Calculated properties

[r2SCAN+rVV10] clean (111) facet of Cu, reaction Ru(tmm)(CO)3 → Ru(tmm)(CO)2* + CO* (Ru(tmm)(CO)3 = tricarbonyl(trimethylenemethane)ruthenium) at a full inhibitor layer of p-toluidine (bound by toluidine → C7H8N* + ½ H2; 4.0 per nm²), less one molecule per cell,, 1.48 nm² periodic slab model (remark: not checked against measurements; the inhibitors move aside, over an unknown barrier; the top may be a constrained point on the way into the layer): TS energy relative to separated reactants = -0.09 eV, ΔETS, inhibited minus uninhibited surface, each at its best site = 0.53 eV
[rev-vdW-DF2//r2SCAN+rVV10] (2×1)-O/Mo(110) with 1/2 ML of O at 3-fold sites, reaction MoO2Cl2 → MoOCl2* + O* at a full inhibitor layer of butanethiol (bound by BuSH → C4H9S* + ½ H2; 5.0 per nm²), less one molecule per cell,, 1.82 nm² periodic slab model (remark: not checked against measurements; from a constrained structure, not a true saddle; the inhibitors move aside, over an unknown barrier; the reference layer relaxed to a lower form; the top may be a constrained point on the way into the layer): TS energy relative to separated reactants = 0.21 eV, ΔETS, inhibited minus uninhibited surface, each at its best site = 2.05 eV
[rev-vdW-DF2//r2SCAN+rVV10] bare Ru(0001), reaction Hf(NMe2)4 → C8H23HfN4* + H* (by C-H scission; Hf(NMe2)4 = tetrakis(dimethylamido)hafnium) at a full inhibitor layer of benzenethiol (bound by PhSH → C6H5S* + ½ H2; 1.9 per nm²), 1.57 nm² cell (remark: not checked against measurements; the inhibitors move aside, over an unknown barrier): TS energy relative to separated reactants = 0.04 eV, ETS − EIS, with the adsorbed state as initial state (IS) = 0.76 eV, ΔETS, inhibited minus uninhibited surface, each at its best site = 2.87 eV, energy of the adsorbed products relative to the separated reactants = -0.24 eV
[rev-vdW-DF2//r2SCAN+rVV10] amorphous RuO₂ film on Ru(0001) bearing 3.8 OH/nm² (model of the native oxide on Ru), reaction O-H* + Hf(NMe2)4 → O-Hf(NMe2)3* + HNMe2 (Hf(NMe2)4 = tetrakis(dimethylamido)hafnium) at a full inhibitor layer of acetylacetone (enol) (bound by Hacac + OH* → C5H7O2* + H2O; 2.5 per nm²), 1.57 nm² periodic slab model (remark: not checked against measurements; its electronic state is in doubt; one patch of a glass that a learned potential made): TS energy relative to separated reactants = -0.80 eV, ETS − EIS, with the adsorbed state as initial state (IS) = 0.35 eV, ΔETS, inhibited minus uninhibited surface, each at its best site = 1.99 eV, energy of the adsorbed products relative to the separated reactants = -0.68 eV
[rev-vdW-DF2//r2SCAN+rVV10] a-HfO₂ (6.7 OH/nm²), reaction MoO2Cl2 → MoO2Cl* + Cl* at a full inhibitor layer of acetylacetone (enol) (bound by Hacac + OH* → C5H7O2* + H2O; 3.3 per nm²), less one molecule per cell,, 1.19 nm² periodic slab model (remark: not checked against measurements; one patch of a glass that a learned potential made; the inhibitors move aside, over an unknown barrier; the top may be a constrained point on the way into the layer; the top of the way in, as none of the reaction's own was located): TS energy relative to separated reactants = 0.00 eV, ΔETS, inhibited minus uninhibited surface, each at its best site = 1.35 eV
[optB88-vdW//r2SCAN+rVV10] amorphous SiO₂ with a methylated surface, used as a model of SiOCH, having 2.8 Si-CH₃ and 1.4 OH per square nanometer, reaction O-H* + Ru(acac)2(CO)2 → O-Ru(acac)(CO)2* + Hacac (Ru(acac)2(CO)2 = bis(acetylacetonato)dicarbonylruthenium) at a full inhibitor layer of acetic acid (bound by AcOH + OH* → C2H3O2* + H2O; 0.7 per nm²), 1.45 nm² periodic slab model (remark: not checked against measurements; from a constrained structure, not a true saddle; one patch of a glass that a learned potential made; the slab may have a lower form; the top may be a constrained point on the way into the layer): TS energy relative to separated reactants = 0.76 eV, ΔETS, inhibited minus uninhibited surface, each at its best site = 0.79 eV
[optB88-vdW//r2SCAN+rVV10] wurtzite CoO(0001) with 5.7 bridging OH per nm² (a model of cobalt's native oxide), reaction C3H9Si* + H2O → C3H10OSi + H* at a full inhibitor layer of (dimethylamino)trimethylsilane (bound by SiMe3(NMe2) + H* → SiC3H9* + C2H7N; 2.8 per nm²), 1.40 nm² cell (remark: r2SCAN+rVV10 missed its lab check on layers' densities and losses; a higher saddle may lie on the way; a lower path may exist; the saddle covers only part of the step; this method nearly closes the oxide's gap): TS energy relative to separated reactants = 0.77 eV
[rev-vdW-DF2//r2SCAN+rVV10] clean (110) facet of W, reaction Hf(MeCp)2Me2 → C14H19Hf* + H* (by C-H scission; Hf(MeCp)2Me2 = dimethylbis(methylcyclopentadienyl)hafnium) at a full inhibitor layer of acetic acid (bound by AcOH → C2H3O2* + ½ H2; 7.4 per nm²), 1.48 nm² periodic slab model (remark: not checked against measurements; from a constrained structure, not a true saddle; the inhibitors move aside, over an unknown barrier): TS energy relative to separated reactants = 4.70 eV, ΔETS, inhibited minus uninhibited surface, each at its best site = 6.76 eV